DFT results

r2SCAN gives InCd$_{2}$AgS$_{4}$ [I-42m, no. 121] a hole polaron binding energy (Fröhlich model) of 34 meV and an electron Fröhlich polaron binding energy of 16 meV.

r2SCAN gives In$_{5}$AgTe$_{4}$Se$_{4}$ [P-42m, no. 111] (remark: By 300 K the gap moves by over half of itself, which is too much for a theory of second order) a hole polaron binding energy (Fröhlich model) of 20 meV and an electron Fröhlich polaron binding energy of 6 meV.

r2SCAN gives Al$_{4}$CO$_{4}$ [Cmc2$_{1}$, no. 36] a hole polaron binding energy (Fröhlich model) of 506 meV and an electron Fröhlich polaron binding energy of 109 meV.

r2SCAN gives HfMgO$_{3}$ [R3c, no. 161] a hole polaron binding energy (Fröhlich model) of 403 meV and an electron Fröhlich polaron binding energy of 186 meV.

r2SCAN gives GaScO$_{3}$ [C2/c, no. 15] a hole polaron binding energy (Fröhlich model) of 305 meV and an electron Fröhlich polaron binding energy of 135 meV.

r2SCAN gives BeSiP$_{2}$ [I-42d, no. 122] a hole polaron binding energy (Fröhlich model) of 10 meV and an electron Fröhlich polaron binding energy of 8 meV.

r2SCAN predicts that alpha-B [R-3m, no. 166] has a hole polaron binding energy (Fröhlich model) of 1 meV and an electron Fröhlich polaron binding energy of 2 meV.

r2SCAN predicts that AgAlSi3O8 [P-1] has a hole polaron binding energy (Fröhlich model) of 855 meV and an electron Fröhlich polaron binding energy of 155 meV.

r2SCAN gives AlScCO [P6$_{3}$mc, no. 186] a hole polaron binding energy (Fröhlich model) of 93 meV and an electron Fröhlich polaron binding energy of 87 meV.

r2SCAN gives CuErBaSe$_{3}$ [Cmcm, no. 63] a hole polaron binding energy (Fröhlich model) of 34 meV and an electron Fröhlich polaron binding energy of 33 meV.

r2SCAN gives ZnCaP [C2/m, no. 12] a hole polaron binding energy (Fröhlich model) of 33 meV and an electron Fröhlich polaron binding energy of 25 meV.

r2SCAN gives orthorhombic FeSi$_{2}$ a hole polaron binding energy (Fröhlich model) of 10 meV and an electron Fröhlich polaron binding energy of 47 meV.

r2SCAN gives NbGaO$_{4}$ [P2/c, no. 13] a hole polaron binding energy (Fröhlich model) of 287 meV and an electron Fröhlich polaron binding energy of 196 meV.

r2SCAN gives anosovite-type Ta$_{3}$N$_{5}$ a hole polaron binding energy (Fröhlich model) of 69 meV and an electron Fröhlich polaron binding energy of 71 meV.

r2SCAN gives Al11O15N [P1] a hole polaron binding energy (Fröhlich model) of 540 meV and an electron Fröhlich polaron binding energy of 158 meV.

r2SCAN predicts that Sc$_{3}$YO$_{6}$ [P2$_{1}$/m, no. 11] has a hole polaron binding energy (Fröhlich model) of 226 meV and an electron Fröhlich polaron binding energy of 185 meV.